First-principles data

Ca₂Ga₂O₅ (Ima2, #46), -1.2% uniaxial strain along [010]; DFT-HSE06; onset of strong absorption (10 per μm) 5.551 eV; reflectance at 589 nm 8.837 %; refractive index at 589 nm 1.846; extinction coefficient at 589 nm 0.000; refractive index at 193 nm 2.142; extinction coefficient at 193 nm 0.253